With PBEsol, we obtain for Ni2AgIn4 (space group R-3m, no. 166) a single-crystal elastic constant C33 of 126.6 GPa, a single-crystal elastic constant C44 of 39.96 GPa, a Voigt-Reuss-Hill Poisson ratio ν_VRH of 0.353, a polycrystalline longitudinal sound velocity of 3.847 km s⁻¹, an aggregate shear-wave velocity VS of 1.831 km s⁻¹ and a ΘD (elastic) of 228.0 K. With r2SCAN, we obtain for Nb2TiSiC4 (space group P3m1) a single-crystal elastic constant C33 of 227.1 GPa, a single-crystal elastic constant C44 of 58.45 GPa, a Voigt-Reuss-Hill Poisson ratio ν_VRH of 0.358, a polycrystalline longitudinal sound velocity of 7.423 km s⁻¹, an aggregate shear-wave velocity VS of 3.492 km s⁻¹ and a ΘD (elastic) of 498.6 K. With LDA, we obtain for BaSrCu2S2F2 (space group P4mm, no. 99) a single-crystal elastic constant C33 of 120.1 GPa, a single-crystal elastic constant C44 of 51.34 GPa, a Voigt-Reuss-Hill Poisson ratio ν_VRH of 0.297, a polycrystalline longitudinal sound velocity of 5.059 km s⁻¹, an aggregate shear-wave velocity VS of 2.719 km s⁻¹ and a ΘD (elastic) of 354.1 K. Calculations on La2Ni2SnSiP2 (space group P4mm, no. 99) with r2SCAN yield a single-crystal elastic constant C33 of 123.9 GPa, a single-crystal elastic constant C44 of 24.44 GPa, a Voigt-Reuss-Hill Poisson ratio ν_VRH of 0.304, a polycrystalline longitudinal sound velocity of 4.654 km s⁻¹, an aggregate shear-wave velocity VS of 2.471 km s⁻¹ and a ΘD (elastic) of 298.5 K.